[HSE] cubic indium(III) oxide, O self-interstitial paired with Ti incorporated on the In sublattice, global-minimum configuration found for each charge state (remark: not checked against measurements): ε(+1/-1) − E_v = 2.19 eV, rate of change with pressure of E_T − E_V for the (+1/-1) level = 12 meV/GPa, pressure coefficient of the energy separation from the (+1/-1) level up to the CBM = 25 meV/GPa
[r²SCAN] 4H-silicon carbide, Pt in an interstitial position, spin state with total moment 0 μB for defect charge 0 and 1 μB for defect charge -1 (remark: this method missed its lab check): ε(0/-1) − E_v = 2.33 eV, E_c − ε(0/-1) = 0.28 eV
[HSE] monoclinic hafnia, Pd incorporated on the Hf sublattice, spin state with total moment 0 μB for defect charge -2 and 1 μB for defect charge -3: ε(-2/-3) − E_v = 4.41 eV, E_c − ε(-2/-3) = 1.31 eV
[HSE] zircon (ZrSiO4), Cl incorporated on the O sublattice (remark: the host's gap may be too narrow; this method missed its lab check): ε(+1/-1) − E_v = 5.04 eV, E_c − ε(+1/-1) = 1.41 eV
[HSE] IGZO (InGaZnO4) (P2/m, no. 10), Cr incorporated on the Ga sublattice, cation-ordered structure, lowest-energy configuration for each charge state (remark: not checked against measurements): ε(+2/+1) − E_v = 0.44 eV, rate of change with pressure of E_T − E_V for the (+2/+1) level = -25 meV/GPa, pressure coefficient of the energy separation from the (+2/+1) level up to the CBM = 48 meV/GPa
[r2SCAN+rVV10] F_Se defect in a free-standing 2H-MoSe2 monolayer (remark: such values missed their lab check): ε(+1/0) − E_v = 0.77 eV, E_c − ε(+1/0) = 0.80 eV, ε(+1/0) vs. vacuum = -4.81 eV, ε(0/-1) − E_v = 1.76 eV, E_c − ε(0/-1) = -0.19 eV, ε(0/-1) vs. vacuum = -3.82 eV
[r2SCAN with HSE06 band edges + a polaron self-interaction correction] ordered Hf0.5Zr0.5O2 (P-1, no. 2), La incorporated on the Hf sublattice, atomically ordered alloy (remark: less sure for a partly filled d or f shell; a charge may not be stable; the host's gap may be too narrow; this method missed its lab check): ε(0/-1) − E_v = 0.96 eV, E_c − ε(0/-1) = 4.42 eV
[HSE] α-aluminum oxide (R-3c, no. 167), Ga incorporated on the Al sublattice, spin state with total moment 0 μB for defect charge 0 and 1 μB for defect charge -1 (remark: one charge is never the lowest (negative U)): ε(0/-1) − E_v = 7.80 eV, E_c − ε(0/-1) = 0.31 eV
[r2SCAN+rVV10] intralayer Pd interstitial in free-standing monolayer 2H-MoS2 (remark: the same atoms are lower as another defect; such values missed their lab check): ε(0/-1) − E_v = 1.64 eV, E_c − ε(0/-1) = 0.13 eV, ε(0/-1) vs. vacuum = -4.52 eV
[rev-vdW-DF2] interstitial Fe inside the layer in free-standing monolayer 2H-WS2 (remark: the same atoms are lower as another defect; such values missed their lab check): ε(+2/+1) − E_v = -0.53 eV, E_c − ε(+2/+1) = 2.40 eV, ε(+2/+1) vs. vacuum = -6.46 eV, ε(+1/-1) − E_v = 0.86 eV, E_c − ε(+1/-1) = 1.01 eV, ε(+1/-1) vs. vacuum = -5.07 eV
[DD-r2SCAN] cubic Y2O3 (Ia-3), Al on Y's site next to interstitial H, in its lowest form at each charge (remark: not checked against measurements): ε(+2/+1) − E_v = 1.41 eV, rate of change with pressure of E_T − E_V for the (+2/+1) level = -18 meV/GPa, pressure coefficient of the energy separation from the (+2/+1) level up to the CBM = 47 meV/GPa
[r2SCAN+rVV10] an adatom of Ag on free-standing monolayer 2H-WSe2 (remark: such values missed their lab check): ε(+1/0) − E_v = 0.57 eV, E_c − ε(+1/0) = 1.13 eV, ε(+1/0) vs. vacuum = -4.77 eV, ε(0/-1) − E_v = 1.86 eV, E_c − ε(0/-1) = -0.16 eV, ε(0/-1) vs. vacuum = -3.48 eV
[HSE] wurtzite GaN (P63mc), interstitial Pt, net spin 1 μB at charge +1 and 0 μB at charge 0: ε(+1/0) − E_v = 1.16 eV, E_c − ε(+1/0) = 2.06 eV
[HISS] α-quartz SiO2 (P3221), Se on O's site, net spin 2 μB at charge +2 and 1 μB at charge +1, in a metastable form at charge +2 (remark: this method missed its lab check): ε(+2/+1) − E_v = 1.67 eV, E_c − ε(+2/+1) = 7.30 eV
[r²SCAN] amorphous HfO2 with one added Cu atom, averaged over the lowest-energy site in each cell (remark: not checked against measurements; a learned potential made the glass): ε(+2/+1) − E_v = 1.48 eV
[DD-r2SCAN] magnesium oxide (MgO), Nb incorporated on the Mg sublattice, global-minimum configuration found for each charge state (remark: not checked against measurements): ε(+3/+2) − E_v = 3.49 eV, rate of change with pressure of E_T − E_V for the (+3/+2) level = -20 meV/GPa, pressure coefficient of the energy separation from the (+3/+2) level up to the CBM = 85 meV/GPa
[G0W0@r2SCAN + r2SCAN relaxation energies] rutile (titanium dioxide), Ir incorporated on the Ti sublattice (remark: spin-orbit coupling matters here, and is left out; less sure for a partly filled d or f shell; the host's gap is unsure; not converged with the cell's size; not checked against measurements): ε(0/-1) − E_v = 1.65 eV
[HSE] cubic boron phosphide, H in an interstitial position (remark: not checked against measurements): ε(+1/0) − E_v = 0.96 eV, E_c − ε(+1/0) = 1.00 eV, ε(0/-1) − E_v = 1.33 eV, E_c − ε(0/-1) = 0.64 eV
[r2SCAN+rVV10] rhenium substituting for tungsten in a free-standing 2H Janus WSSe single layer (remark: such values missed their lab check): ε(+1/0) − E_v = 1.17 eV, E_c − ε(+1/0) = 0.68 eV, ε(+1/0) vs. vacuum = -4.49 eV, ε(0/-1) − E_v = 1.97 eV, E_c − ε(0/-1) = -0.12 eV, ε(0/-1) vs. vacuum = -3.70 eV
[DD-RSH-CAM] arsenic selenide (As2Se3) (C2/m, no. 12), Ge incorporated on the Se sublattice, 4i lattice site, nearest-neighbour shell of 3 As atoms, mean separation 2.64 Å (remark: a lower state may be missing; this method missed its lab check): ε(0/-2) − E_v = 0.54 eV, E_c − ε(0/-2) = 0.40 eV
[r2SCAN with HSE06 band edges + a hydrogenic model with r2SCAN's band mass] β-gallium(III) oxide, K in an interstitial position (remark: a lower state may be missing; the host's gap may be too narrow): ε(+1/0) − E_v = 4.17 eV, E_c − ε(+1/0) = 0.03 eV
[DD-r2SCAN] CuAu-I ordered In0.5Ga0.5As, H in an interstitial position paired with an In vacancy defect, ordered alloy, lowest-energy configuration for each charge state (remark: not checked against measurements): ε(0/-1) − E_v = 0.05 eV, rate of change with pressure of E_T − E_V for the (0/-1) level = 7 meV/GPa, pressure coefficient of the energy separation from the (0/-1) level up to the CBM = 92 meV/GPa
[HSE] beta-silicon nitride (P6_3/m, no. 176), Rh incorporated on the Si sublattice, spin state with total moment 2 μB for defect charge -1 and 3 μB for defect charge -2: ε(-1/-2) − E_v = 3.32 eV, E_c − ε(-1/-2) = 2.45 eV
[r²SCAN] aluminum nitride (AlN), C in an interstitial position, global-minimum configuration found for each charge state (remark: the spin is unsure; not checked against measurements): ε(+1/0) − E_v = 2.21 eV, rate of change with pressure of E_T − E_V for the (+1/0) level = -2 meV/GPa, pressure coefficient of the energy separation from the (+1/0) level up to the CBM = 44 meV/GPa
[r2SCAN+rVV10 with spin–orbit coupling] vacancy on an inner site of N in free-standing monolayer MoSi2N4 (remark: such values missed their lab check): ε(+1/0) − E_v = 0.61 eV, E_c − ε(+1/0) = 1.29 eV, ε(+1/0) vs. vacuum = -4.87 eV, ε(0/-1) − E_v = 1.42 eV, E_c − ε(0/-1) = 0.48 eV, ε(0/-1) vs. vacuum = -4.05 eV
[r2SCAN with HSE06 band edges] ordered In0.125Al0.875N (Cm, no. 8), Cr incorporated on the Al sublattice, atomically ordered alloy, substitution at the 4b Wyckoff site, 4 neighbouring N atoms, average site–N distance 1.89 Å (remark: less sure for a partly filled d or f shell; the host's gap may be too narrow; this method missed its lab check): ε(+2/+1) − E_v = 0.74 eV, E_c − ε(+2/+1) = 3.79 eV, ε(+1/0) − E_v = 2.66 eV, E_c − ε(+1/0) = 1.87 eV, ε(0/-1) − E_v = 3.89 eV, E_c − ε(0/-1) = 0.64 eV
[HSE] zircon-type hafnium silicate, Mo incorporated on the Hf sublattice (remark: less sure for a partly filled d or f shell; the host's gap may be too narrow): ε(+2/+1) − E_v = 1.63 eV, E_c − ε(+2/+1) = 5.58 eV, ε(+1/0) − E_v = 2.97 eV, E_c − ε(+1/0) = 4.25 eV, ε(0/-1) − E_v = 4.35 eV, E_c − ε(0/-1) = 2.87 eV
[HSE] silicon (Si), Re substitutional, spin state with total moment 2 μB for defect charge +1 and 1 μB for defect charge 0: ε(+1/0) − E_v = 0.03 eV, E_c − ε(+1/0) = 1.11 eV; vs experiment: Si (Fd-3m): defect level below the conduction band 0.35 eV (single crystal, for Re, donor, DLTS)
[dielectric-dependent range-separated hybrid r2SCAN] vanadium on Mo's site in free-standing monolayer 2H-MoTe2 (remark: such values missed their lab check): ε(+1/0) − E_v = 0.15 eV, E_c − ε(+1/0) = 1.76 eV, ε(+1/0) vs. vacuum = -5.25 eV, ε(0/-1) − E_v = 0.79 eV, E_c − ε(0/-1) = 1.11 eV, ε(0/-1) vs. vacuum = -4.61 eV
[r2SCAN+rVV10 with HSE06 band edges + a hydrogenic model with r2SCAN's band mass] rhombohedral Sb2Te3 (R-3m), N on Te's site, on the 6c site with 3 Sb neighbours at a mean 3.00 Å (remark: an unsure finite-size correction; spin-orbit coupling matters here, and is left out; this method missed its lab check): ε(0/-1) − E_v = 0.00 eV, E_c − ε(0/-1) = 0.43 eV
[HSE] an adatom of Cl on free-standing monolayer InSe (remark: the same atoms are lower as another defect; such values missed their lab check): ε(0/-1) − E_v = 1.51 eV, E_c − ε(0/-1) = 0.76 eV, ε(0/-1) vs. vacuum = -4.93 eV